Computed values

LiMnZrS$_{4}$ (#74)
functional: PBEsol+DMFT
largest local d moment surviving at long times in the paramagnet: 4.052 Bohr magnetons
largest instantaneous d-shell magnetic moment: 4.168 Bohr magnetons

Sb$_{2}$SSe$_{2}$ (#160), 2D sheet, 1 layer
functional: rVV10
m$_{e}$*: 0.12 m_e

TiCl$_{3}$ (#15)
functional: LDA
highest spin moment of any atom: 1.020 Bohr magnetons

tetragonal SrHfO$_{3}$, point defect Y$_{\mathrm{Hf}}$, 1 in 6
functional: r2SCAN+D3(BJ)-ATM
net spin magnetization integrated over the cell: 1 Bohr magnetons